First-principles data

When the Ca_Al-Cu_i complex in α-Al2O3 (charge +1, spin 1/2, about C1 symmetry, nucleus: O with 4 Al at 1.88 to 2.09 Å and 1 Cu at 2.02 Å, 2.02 Å from the atom with the most spin) is calculated with r²SCAN on HSE06 geometries (remark: in a test radical the isotropic part was over 25% off the all-electron value), the isotropic part of the ¹⁷O hyperfine tensor is -13.4 MHz and the ¹⁷O anisotropic hfi parameter (A∥ − a)/2 is -7.34 MHz.